{"compound": "GeAsSe", "system": "sheet", "method": "PBE+D3(BJ)", "electron affinity χ [eV]": 3.8}
{"compound": "α-cristobalite-like CO2", "space_group": "P41212", "system": "(001) surface, 4.2 Å film", "method": "r²SCAN+D3(BJ)", "electron affinity χ [eV]": 3.5}
{"compound": "Sb4Se3Te3", "space_group": "C2/m", "system": "(010) surface plane, 4.2 Å thick layer", "method": "DFT (PBE)", "electron affinity χ [eV]": 3.6}
{"compound": "rocksalt cesium iodide", "system": "(001) surface plane, 15.3 Å thick layer", "method": "DFT (PBEsol)", "electron affinity χ [eV]": 1.6, "experimental value": "CsI (Pm-3m): electron affinity 0.1 eV"}
{"compound": "In4GaP5", "space_group": "Imm2", "system": "(100) surface, 8.2 Å film", "method": "DFT (PBEsol)", "electron affinity χ [eV]": 4.0}
{"compound": "Bi2InSbTe6", "system": "sheet", "method": "SCAN", "remark": "doubtful", "electron affinity χ [eV]": 4.8}
{"compound": "wurtzite magnesium telluride", "system": "(10-10) surface plane, 16.0 Å thick layer", "method": "DFT (PBE)", "electron affinity χ [eV]": 3.4}
{"compound": "Sc3InN4", "space_group": "R-3m", "system": "(11-20) surface plane, 8.0 Å thick layer", "method": "DFT (PBEsol)", "electron affinity χ [eV]": 3.3}
{"compound": "zircon-type ScPO4", "space_group": "I41/amd", "system": "(110) surface, 4.7 Å film", "method": "RPBE", "electron affinity χ [eV]": 3.5}
{"compound": "alpha-cristobalite silica", "system": "(100) surface plane, 5.0 Å thick layer", "method": "PBE+D3", "electron affinity χ [eV]": 2.2, "experimental value": "SiO2 (amorphous): electron affinity 0.9 eV (300 K, approximate)"}
{"compound": "HfZrO4 (HZO)", "space_group": "Pmmn", "system": "(100) surface plane, 7.1 Å thick layer", "method": "r2SCAN meta-GGA", "electron affinity χ [eV]": 2.0}
{"compound": "LiAlH4", "space_group": "P-43m", "system": "(110) surface, 14.2 Å film", "method": "AM05", "electron affinity χ [eV]": 3.2}
{"compound": "boehmite (HAlO2)", "space_group": "Cmc21", "system": "sheet, 3 ML", "method": "HSE06@PBE", "electron affinity χ [eV]": 1.0}
{"compound": "NaAsF6 (sodium hexafluoroarsenate)", "system": "(001) film, thickness ≈ 8 Å, indices referred to the ordered cell, H substituted for the outermost F", "method": "HSE06 hybrid DFT", "electron affinity χ [eV]": 2.0}
{"compound": "ZrHf2S6", "system": "sheet", "method": "optB88-vdW", "electron affinity χ [eV]": 5.5}
{"compound": "Cd2HgTe3", "space_group": "I-4m2", "system": "(100) surface plane, 9.4 Å thick layer", "method": "DFT-LDA", "electron affinity χ [eV]": 4.4}
{"compound": "HgI2-type zinc chloride", "system": "sheet, 2 ML", "method": "r²SCAN+D3(BJ)", "electron affinity χ [eV]": 3.4}
{"compound": "Hg5Se4Te", "space_group": "I-4m2", "system": "(100) surface plane, 8.8 Å thick layer", "method": "DFT-LDA", "electron affinity χ [eV]": 4.8}
{"compound": "ZrGeO4", "space_group": "I41/a", "system": "(001) surface, 10.7 Å film", "method": "PBE0@PBE", "electron affinity χ [eV]": 2.9}
{"compound": "4H-silicon carbide", "system": "(10-10) surface plane, film thickness: 8.0 Å, termination: H", "method": "HSE06 hybrid DFT", "electron affinity χ [eV]": 1.9}
{"compound": "TiO2 (titanium dioxide)", "space_group": "Pnma", "system": "(010) surface plane, 3.8 Å thick layer", "method": "DFT (PBEsol)", "electron affinity χ [eV]": 4.3, "experimental value": "TiO2 (phase not stated): electron affinity 4 eV"}
{"compound": "Ge2AsP", "space_group": "Cm", "system": "sheet, 2 ML", "method": "revPBE+D3(BJ)", "remark": "doubtful", "electron affinity χ [eV]": 3.7}
{"compound": "ZrS2 (zirconium disulfide)", "system": "sheet, biaxially strained in-plane by -0.75%", "method": "DFT-LDA", "electron affinity χ [eV]": 5.6}
{"compound": "CaMgF4", "space_group": "Cmmm", "system": "(010) surface plane, 3.6 Å thick layer", "method": "DFT (PBEsol)", "electron affinity χ [eV]": 2.9}